Task: estimate the r2SCAN result for an In atom (with a share of the trapped electrons; neighbours O at 2.10, 2.20, 2.30 and 2.42 Å; nearest metal Zn at 2.58 Å; 3.84 Å from the defect) at interstitial H (charge -1; as a hydroxyl; nearest metals Zn at 2.4 Å, Zn at 2.5 Å, Ga at 2.5 Å, Ga at 2.8 Å and In at 3.2 Å) in amorphous In-Ga-Zn oxide (In:Ga:Zn = 1:1:4) (remark: not checked against measurements; a learned potential made the glass; it may ionize in a larger cell; metals trap two of the electrons, and in HSE06 such forms are almost never as stable as charge +1; includes a lasting rearrangement of the glass; without the cell's charged background, about 0.2 eV higher per unit of positive charge; with the core hole its sign may differ).
Answer: initial-state chemical shift of the In 1s binding energy from its mean in the defect-free film -0.04 eV and change in the atom's initial-state In 1s binding energy on introducing the defect -0.21 eV

Q: What does r2SCAN give for an In atom (bonded to 5 O; to 6 O without the defect; 2.59 Å from the defect) at interstitial H (charge +1; as a hydroxyl; nearest metals In at 2.6 Å, In at 2.6 Å, In at 3.0 Å, In at 3.1 Å and In at 3.2 Å) in amorphous phase of In-Ga-Zn-O with 10:1:1 cation stoichiometry (remark: not checked against measurements; a learned potential made the glass; includes a lasting rearrangement of the glass; without the cell's charged background, about 0.2 eV higher per unit of positive charge; with the core hole its sign may differ)?
A: The initial-state chemical shift of the In 1s binding energy from its mean in the defect-free film is -0.02 eV and the change in the atom's initial-state In 1s binding energy on introducing the defect is -0.04 eV.

Task: estimate the r2SCAN result for an In atom (bonded to 6 O; 2.97 Å from the defect) at interstitial H (charge -1; as H on metal; nearest metals Ga at 1.8 Å, In at 2.0 Å, Ga at 2.9 Å, In at 2.9 Å and In at 3.0 Å) in amorphous InGaZnO4 (remark: not checked against measurements; a learned potential made the glass; usually not the lowest form at this charge; without the cell's charged background, about 0.2 eV higher per unit of positive charge; with the core hole its sign may differ).
Answer: initial-state chemical shift of the In 1s binding energy from its mean in the defect-free film 0.17 eV and change in the atom's initial-state In 1s binding energy on introducing the defect -0.13 eV

Q: What does r2SCAN give for an In atom (neighbours O at 2.09, 2.18, 2.22, 2.27 and 2.43 Å; H at 1.80 Å; nearest metal In at 3.08 Å; 1.8 Å from the defect) at an O vacancy holding two H (charge +2; as one H on metal and a hydroxyl; the missing O was bonded to 3 In; nearest metals In at 2.1 Å, In at 2.5 Å, Zn at 2.8 Å, In at 2.9 Å and Zn at 3.4 Å) in amorphous phase of In-Ga-Zn-O with 4:2:3 cation stoichiometry (remark: not checked against measurements; a learned potential made the glass; without the cell's charged background, about 0.2 eV higher per unit of positive charge; with the core hole its sign may differ)?
A: The initial-state chemical shift of the In 1s binding energy from its mean in the defect-free film is 0.25 eV and the change in the atom's initial-state In 1s binding energy on introducing the defect is 0.67 eV.

Task: estimate the r2SCAN result for an In atom (with a share of the trapped electrons; neighbours O at 2.15, 2.22 and 2.49 Å; nearest metal Zn at 2.96 Å; 3.93 Å from the defect) at interstitial H (charge -1; as a hydroxyl; nearest metals Zn at 2.4 Å, Zn at 2.4 Å, Zn at 2.6 Å, In at 2.6 Å and In at 2.7 Å) in amorphous phase of In-Ga-Zn-O with 3:1:2 cation stoichiometry (remark: not checked against measurements; a learned potential made the glass; it may ionize in a larger cell; metals trap two of the electrons, and in HSE06 such forms are almost never as stable as charge +1; without the cell's charged background, about 0.2 eV higher per unit of positive charge; with the core hole its sign may differ).
Answer: initial-state chemical shift of the In 1s binding energy from its mean in the defect-free film 0.02 eV and change in the atom's initial-state In 1s binding energy on introducing the defect -0.29 eV

Task: estimate the r2SCAN result for an In atom (bonded to 5 O; 3.34 Å from the defect) at interstitial H (charge -1; as a hydroxyl; nearest metals In at 2.3 Å, In at 2.7 Å, Zn at 2.8 Å, In at 2.8 Å and Zn at 3.0 Å) in a-In-Zn-O (cation ratio In:Zn = 1:1) (remark: not checked against measurements; a learned potential made the glass; it may ionize in a larger cell; metals trap two of the electrons, and in HSE06 such forms are almost never as stable as charge +1; includes a lasting rearrangement of the glass; without the cell's charged background, about 0.2 eV higher per unit of positive charge; with the core hole its sign may differ).
Answer: initial-state chemical shift of the In 1s binding energy from its mean in the defect-free film 0.33 eV and change in the atom's initial-state In 1s binding energy on introducing the defect 0.24 eV

Task: estimate the r2SCAN result for an In atom (bonded to 6 O; 2.29 Å from the defect) at an O vacancy (charge +2; the missing O was bonded to 4 In; nearest metals In at 2.1 Å, In at 2.2 Å, In at 2.3 Å, In at 2.7 Å and In at 3.5 Å) in amorphous In2O3 (a-In2O3) (remark: not checked against measurements; a learned potential made the glass; the structure isn't a minimum in HSE06; includes a lasting rearrangement of the glass; without the cell's charged background, about 0.2 eV higher per unit of positive charge; with the core hole its sign may differ).
Answer: initial-state chemical shift of the In 1s binding energy from its mean in the defect-free film 0.26 eV and change in the atom's initial-state In 1s binding energy on introducing the defect 0.20 eV

Task: estimate the r2SCAN result for an In atom (bonded to 5 O; 2.73 Å from the defect) at interstitial H (charge +1; as a hydroxyl; nearest metals Zn at 2.5 Å, Zn at 2.6 Å, Ga at 2.7 Å, In at 2.7 Å and In at 2.9 Å) in amorphous In-Ga-Zn oxide (In:Ga:Zn = 2:2:1) (remark: not checked against measurements; a learned potential made the glass; without the cell's charged background, about 0.2 eV higher per unit of positive charge; with the core hole its sign may differ).
Answer: initial-state chemical shift of the In 1s binding energy from its mean in the defect-free film 0.24 eV and change in the atom's initial-state In 1s binding energy on introducing the defect 0.33 eV

Q: What does r2SCAN give for an In atom (bonded to 6 O; 3.65 Å from the defect) at interstitial H (charge -1; as H on metal; nearest metals Ga at 1.6 Å, Ga at 2.0 Å, Zn at 2.6 Å, Zn at 3.1 Å and In at 3.3 Å) in amorphous phase of In-Ga-Zn-O with 2:1:3 cation stoichiometry (remark: not checked against measurements; a learned potential made the glass; usually not the lowest form at this charge; without the cell's charged background, about 0.2 eV higher per unit of positive charge; with the core hole its sign may differ)?
A: The initial-state chemical shift of the In 1s binding energy from its mean in the defect-free film is 0.21 eV and the change in the atom's initial-state In 1s binding energy on introducing the defect is -0.07 eV.

Q: What does r2SCAN give for an In atom (bonded to 6 O; to 5 O without the defect; 3.17 Å from the defect) at interstitial H (charge -1; as a hydroxyl; nearest metals In at 2.7 Å, In at 2.8 Å, In at 2.9 Å, Ga at 2.9 Å and Ga at 2.9 Å) in amorphous phase of In-Ga-Zn-O with 2:1:1 cation stoichiometry (remark: not checked against measurements; a learned potential made the glass; metals trap two of the electrons, and in HSE06 such forms are almost never as stable as charge +1; includes a lasting rearrangement of the glass; without the cell's charged background, about 0.2 eV higher per unit of positive charge; with the core hole its sign may differ)?
A: The initial-state chemical shift of the In 1s binding energy from its mean in the defect-free film is -0.30 eV and the change in the atom's initial-state In 1s binding energy on introducing the defect is -0.50 eV.

Q: What does r2SCAN give for an In atom (bonded to 6 O; 3.60 Å from the defect) at an O vacancy (charge 0; the missing O was bonded to 1 In and 2 Ga; nearest metals Ga at 1.6 Å, In at 1.6 Å, Ga at 2.7 Å, Ga at 3.0 Å and In at 3.2 Å) in a-In-Ga-O (cation ratio In:Ga = 1:1) (remark: not checked against measurements; a learned potential made the glass; with the core hole its sign may differ)?
A: The initial-state chemical shift of the In 1s binding energy from its mean in the defect-free film is -0.44 eV and the change in the atom's initial-state In 1s binding energy on introducing the defect is -0.21 eV.

Task: estimate the r2SCAN result for an In atom (bonded to 4 O; 3.94 Å from the defect) at interstitial H (charge +1; as a hydroxyl; nearest metals In at 2.5 Å, In at 2.7 Å, In at 2.7 Å, In at 2.9 Å and In at 3.2 Å) in a-In-Ga-O (cation ratio In:Ga = 3:1) (remark: not checked against measurements; a learned potential made the glass; without the cell's charged background, about 0.2 eV higher per unit of positive charge; with the core hole its sign may differ).
Answer: initial-state chemical shift of the In 1s binding energy from its mean in the defect-free film 0.51 eV and change in the atom's initial-state In 1s binding energy on introducing the defect -0.04 eV

Task: estimate the r2SCAN result for an In atom (neighbours O at 2.08, 2.12, 2.18, 2.20, 2.23 and 2.37 Å; nearest metal Zn at 3.15 Å; 2.9 Å from the defect) at interstitial H (charge +1; as a hydroxyl; nearest metals In at 2.4 Å, In at 2.8 Å, In at 2.8 Å, In at 2.9 Å and Ga at 3.0 Å) in amorphous phase of In-Ga-Zn-O with 4:1:1 cation stoichiometry (remark: not checked against measurements; a learned potential made the glass; without the cell's charged background, about 0.2 eV higher per unit of positive charge; with the core hole its sign may differ).
Answer: initial-state chemical shift of the In 1s binding energy from its mean in the defect-free film -0.19 eV and change in the atom's initial-state In 1s binding energy on introducing the defect 0.42 eV

Q: What does r2SCAN give for an In atom (bonded to 6 O; 3.23 Å from the defect) at interstitial H (charge -1; as H on metal; nearest metals In at 1.9 Å, In at 2.0 Å, In at 2.7 Å, Zn at 2.9 Å and In at 3.2 Å) in amorphous phase of In-Ga-Zn-O with 3:1:1 cation stoichiometry (remark: not checked against measurements; a learned potential made the glass; usually not the lowest form at this charge; includes a lasting rearrangement of the glass; without the cell's charged background, about 0.2 eV higher per unit of positive charge; with the core hole its sign may differ)?
A: The initial-state chemical shift of the In 1s binding energy from its mean in the defect-free film is 0.15 eV and the change in the atom's initial-state In 1s binding energy on introducing the defect is 0.12 eV.

Q: What does r2SCAN give for an In atom (bonded to 6 O; 3.50 Å from the defect) at an O vacancy holding two H (charge 0; as two H on metals; the missing O was bonded to 1 In and 3 Zn; nearest metals Zn at 1.9 Å, Zn at 1.9 Å, In at 2.1 Å, Zn at 2.2 Å and In at 3.6 Å) in amorphous phase of In-Ga-Zn-O with 5:1:6 cation stoichiometry (remark: not checked against measurements; a learned potential made the glass; with the core hole its sign may differ)?
A: The initial-state chemical shift of the In 1s binding energy from its mean in the defect-free film is 0.14 eV and the change in the atom's initial-state In 1s binding energy on introducing the defect is 0.02 eV.